Simulation summary

WC run on K2CaSn2S4 (C2/m, #12) finished: computed E_gap = 1.07 eV
HSE06 hybrid DFT run on CaMg2Rh (Pnma, #62), neutral Rh vacancy (V_Rh), 32 atoms per supercell, pure elements as reference (remark: doubtful: it includes the strain energy of another functional's geometry) finished: E_form = 1.91 eV
r2SCAN meta-GGA run on Ti3MoCo2Si2Ge (Pm) finished: formation energy per atom = -0.67 eV/atom
PET-MAD-S 1.6 (machine-learned potential) run on Ir5Pt (P4/mmm, #123) finished: average volume per atom = 14.4 Å³/atom
r2SCAN meta-GGA run on AuAg4In (Cmmm), (100) surface, 8.2 Å film (remark: doubtful) finished: mean density of states in a window of roughly ±0.2 eV centred on E_F = 0.303 states/eV per atom
HSE06 hybrid DFT run on Cs2Rb2HgBi2 (R-3m, #166), (11-20) face, 9.5 Å thick finished: VBM depth below vacuum = 2.97 eV
r2SCAN meta-GGA run on Ag2HgSiSeTe3 (Cm, #8), (010) face, 4.4 Å thick finished: electron affinity χ = 3.65 eV
r2SCAN meta-GGA run on B2AsP (P-4m2, #115) finished: strong-absorption onset (α = 10 μm⁻¹) = 3.631 eV, spectral reflectance at 589 nm = 27.46 %, n at 589 nm = 3.202, 589 nm extinction coefficient = 0.019, n at 193 nm = 3.009, 193 nm extinction coefficient = 3.933
vdW-DF2 run on Nb8Ir (I4/mmm, #139), (100) face, 9.7 Å thick finished: vacuum work function = 3.48 eV
r2SCAN+D3(BJ)-ATM run on Zn4S3Te (Cm, #8), neutral O interstitial (O_i), 32 atoms per supercell, pure elements as reference finished: E_form = -0.30 eV
PET-MAD-S 1.6 (machine-learned potential) run on PbCGe2Si6 (Cm, #8) finished: average volume per atom = 19.7 Å³/atom
HSE06@PBE run on W2S3Se (P21/m, #11) finished: computed E_gap = 1.40 eV
DFT (PBEsol) run on Ni5As2 (Ibam, #72) finished: formation energy per atom = -0.27 eV/atom [observed: Ni5As2 (P63cm): formation enthalpy -251.1 kJ/mol (single crystal, 298.15 K)]
TM run on K2Sc2Bi2Se (I4/mmm, #139), Sb substitutional on Se (Sb_Se), 1 in every 5 substituted (remark: doubtful: it includes the strain energy of another functional's geometry) finished: ΔE_sub = 2.79 eV
DFT-LDA run on TaNb2WMo4 (P2/m) finished: formation energy per atom = -0.09 eV/atom
SevenNet-l3i5 (machine-learned potential) run on Sc2ZrN3 (Immm) (remark: without LO-TO splitting) finished: highest phonon wavenumber at q = 0 (without LO–TO splitting) = 535 cm⁻¹